Crystal  Symmetry  System  Theory  Remark  Result
Li2NaO6Ta3  Cm  -  r2SCAN  -  calculated density 9.244 g/cc; mean nearest-neighbour (NN) spacing 2.126 angstrom; cell parameter a 5.032 angstrom; lattice constant b 8.716 angstrom; c 5.783 angstrom; β (conventional cell) 106.8 °
CsH4P2Rb  Pm  -  PBEsol  without LO-TO splitting  ω_max(Γ) 2258 cm⁻¹
Al2Ru  Fddd  -0.75% axial strain in the [010] direction  PBEsol  -  frequency of the lowest Γ-point optical mode (negative values denote imaginary frequencies) 132.3 cm⁻¹
MgY4Ga3  P4/mmm  -  PBEsol  -  formation enthalpy -0.51 eV/atom
CuK5Sb2  R-3m  -  PET-OMat-S+D3(BJ) (machine-learned potential)  -  Tr(κL)/3 at 300 K 0.647 W/m·K; phonon thermal conductivity perpendicular to the c-axis at 300 K 0.644 W/m·K; c-axis κ_lat at 300 K 0.655 W/m·K; mean κ_lat of the monoisotopic crystal at T = 300 K 0.648 W/m·K
Al2B2InN5  Imm2  -  optPBE-vdW  -  volume per atom 9.4 Å^3/atom
HfZrMoCo  P4mm  on the lattice of HfZrMoRh  PBEsol  -  net magnetization 0.09 μB per atom
S3Te2Zn5  Imm2  -  r2SCAN  -  formation enthalpy -0.77 eV/atom